{"formula": "amorphous oxide of Ga and Zn in the atomic ratio 1:2", "case": "O atom (neighbours Ga at 1.86 Å (which has 4 O), Zn at 1.93 Å (4 O), Zn at 2.10 Å (4 O), Ga at 2.14 Å (3 O); 2.77 Å from the defect) at an O vacancy holding one H (charge -1; as H on metal; the missing O was bonded to 3 Ga; nearest metals Ga at 1.5 Å, Ga at 1.9 Å, Ga at 2.0 Å, Zn at 2.5 Å and Zn at 3.4 Å)", "xc": "LAK ΔSCF on r2SCAN geometries", "remark": "not checked against measurements; a learned potential made the glass; it may ionize in a larger cell; metals trap two of the electrons, and in HSE06 such forms are almost never as stable as charge +1; without the cell's charged background, about 0.2 eV higher per unit of positive charge", "O 1s XPS binding energy shift vs. the mean over O atoms in the defect-free film [eV]": -0.42}
{"formula": "Si(110)–SiO2 interface", "case": "O atom (bonded to 2 Si at 1.61 to 1.65 Å with an angle of 145°; 4.0 Å from the defect's centre; 0.4 Å into the amorphous SiO2 from the interface) at interstitial O (charge 0; 2.0 Å into the Si from the interface) in a stack", "xc": "r2SCAN ΔSCF on HSE06 geometries", "remark": "atoms' shifts narrowly missed their lab check; one small model of the interface", "XPS binding-energy shift of O 1s from the same atom's defect-free value [eV]": 0.09}
{"formula": "clean GaAs(110)", "case": "O atom (bonded to 2 H, and to Ga of the surface) of intact adsorbed H2O, adsorption density 0.74 nm⁻²", "xc": "r2SCAN ΔSCF on r2SCAN+rVV10 geometries", "remark": "not checked against measurements", "O 1s binding energy shift relative to O bonded to 2 H in gas-phase H2O [eV]": -1.31, "initial-state contribution to the oxygen 1s chemical shift from oxygen with 2 bonded hydrogen neighbours in H2O vapour [eV]": 2.18, "O 1s final-state shift (screening part only) vs. O bonded to 2 H in H2O(g) [eV]": -3.49}
{"formula": "hydroxylated hexagonal La2O3(0001), with 10.0 OH per nm²", "case": "O atom (in C2H3O2; bonded to C, and to La of the surface; accepting an H bond from O; one of 2 alike) of reacted acetic acid (split into C2H3O2 (on La) and H (on O)), coverage 0.83 per nm²", "xc": "PBEsol ΔSCF on r2SCAN+rVV10 geometries", "remark": "not checked against measurements; one of several forms of this termination; the surface is metastable, as it has a lower form; other products may be lower; a little less sure, as it converged slowly", "ΔBE(O 1s) vs. O bonded to C in AcOH(g) [eV]": -2.83}
{"formula": "Ru(0001), with a quarter layer of O in hcp hollows (2×2)", "case": "O atom (in a molecule with no bond to the surface; bonded to C and Si) of intact adsorbed SiMe3(OMe), coverage 0.99 per nm²", "xc": "r2SCAN ΔSCF on r2SCAN+rVV10 geometries", "remark": "not checked against measurements", "core-level O 1s binding-energy shift (relative to O bonded to C and Si in gaseous SiMe3(OMe), after adding the adsorbate-free surface's work function) [eV]": -0.41, "initial-state part of the O 1s shift (relative to O bonded to C and Si in gaseous SiMe3(OMe), after adding the adsorbate-free surface's work function) [eV]": 1.88, "final-state (screening) part of the O 1s shift (relative to O bonded to C and Si in gaseous SiMe3(OMe), after adding the adsorbate-free surface's work function) [eV]": -2.29}
{"formula": "clean (111) surface of copper", "case": "O atom (in ClO2W; bonded to W, and to Cu of the surface; one of 2 alike) of reacted WO2Cl2 (split into ClO2W (on Cu) and Cl (on Cu)), adsorption density 1.14 nm⁻²", "xc": "PBEsol ΔSCF on r2SCAN+rVV10 geometries", "remark": "not checked against measurements; other products may be lower", "O 1s binding energy shift relative to O bonded to W in gas-phase WO2Cl2 (work function of the adsorbate-free surface added) [eV]": -2.90}
{"formula": "monoclinic HfO2(010) between W(110) electrodes with 5.6 more O per nm²", "case": "O atom (bonded to 3 Hf at 2.02 to 2.12 Å; 2.2 Å from the defect's centre; 3.8 Å into the monoclinic HfO2(010) from the electrode's outer plane) at an O vacancy (1.9 Å into the monoclinic HfO2(010) from the electrode's outer plane) in a stack", "xc": "PBEsol ΔSCF on r2SCAN geometries", "remark": "atoms' shifts narrowly missed their lab check; one small model of the interface; the shift's zero is unsure by a few tenths of an eV", "O 1s CLS vs. the average BE 3–5.5 Å from the metal in defect-free m-HfO2(010) [eV]": -0.32, "O 1s core-level shift in the initial-state approximation, referenced to the average over sites 3–5.5 Å from the metal in defect-free m-HfO2(010) [eV]": -0.13, "final-state part of the O 1s CLS vs. the mean line in pristine m-HfO2(010) at 3–5.5 Å from the metal [eV]": -0.19}
{"formula": "amorphous mixed oxide of indium, gallium and zinc in the atomic proportions 10:1:1", "case": "random atom, defect-free", "xc": "LAK ΔSCF on r2SCAN geometries", "remark": "not checked against measurements; a learned potential made the glass", "average O 1s binding energy shift of the 14 O atoms coordinated by 3 In, with respect to the O average in the defect-free film [eV]": -0.32, "average O 1s BE shift for the 7 sites with 3 In and 1 Ga nearest neighbors (vs. the O mean in the defect-free film) [eV]": 0.22, "average O 1s BE shift for the 6 sites with 3 In and 1 Zn nearest neighbors (vs. the O mean in the defect-free film) [eV]": 0.22, "average O 1s binding energy shift of the 19 O atoms coordinated by 4 In, with respect to the O average in the defect-free film [eV]": 0.09, "average Zn 2p chemical shift from the mean zinc binding energy in the defect-free film (14 sites) [eV]": -0.05, "lowest Zn 2p core-level shift among 14 sites, relative to the mean Zn 2p binding energy of the defect-free film [eV]": -0.59}